Formula & Symmetry & Case & Theory & Result \\
\hline
cubic Cs$_4$Pb$_3$Ge & P$\bar{4}$3n, no. 218 & temperature: 300 & r²SCAN+rVV10 & lattice thermal conductivity along c at 300 K by the Boltzmann equation in r2SCAN 0.23 W/(m K) \\
V2Mn3Fe4Si3 & P-3m1 & - & r²SCAN & shear modulus 163 GPa; Young's modulus 405 GPa \\